DFT results

Calculations on an atomically thin sheet of BiSrTe$_2$F with LAK yield a conduction-band effective mass of 0.11 m_e.
Calculations on PbSi$_6$C$_5$Ge$_2$ in R3m, no. 160 with GFN1-xTB (tight binding) yield a N(E) within ~0.4 eV of E$_F$ of 0.146 states/eV per atom.